{"formula": "La3Au4Si2", "sg": "C2/m", "xc": "r2SCAN", "Fermi-level density of states g(EF) in the presence of SOC [per eV per atom]": 0.31}
{"formula": "lanthanum palladium platinum germanide La3Pd2Pt2Ge4", "sg": "No. 71", "xc": "r2SCAN", "Fermi-level density of states g(EF) in the presence of SOC [per eV per atom]": 0.61}
{"formula": "Rh3PtSn", "sg": "P-1", "xc": "r2SCAN", "Fermi-level density of states g(EF) in the presence of SOC [per eV per atom]": 0.97}
{"formula": "YAu2Zn3", "sg": "C2/m", "xc": "r2SCAN", "Fermi-level density of states g(EF) in the presence of SOC [per eV per atom]": 0.38}
{"formula": "CrAm6Si2S14", "sg": "P3", "xc": "r2SCAN", "Fermi-level density of states g(EF) in the presence of SOC [per eV per atom]": 0.63}
{"formula": "tungsten nickel boride W3NiB3", "sg": "No. 63", "xc": "r2SCAN", "Fermi-level density of states g(EF) in the presence of SOC [per eV per atom]": 0.29, "spin-orbit-corrected cohesive energy E_coh [eV atom⁻¹]": 6.99}
{"formula": "LaRuSn", "sg": "C2/m", "xc": "r2SCAN", "Fermi-level density of states g(EF) in the presence of SOC [per eV per atom]": 0.39}
{"formula": "Mg6RhIr intermetallic", "sg": "No. 25", "xc": "r2SCAN", "Fermi-level density of states g(EF) in the presence of SOC [per eV per atom]": 0.39, "spin-orbit-corrected cohesive energy E_coh [eV atom⁻¹]": 3.04}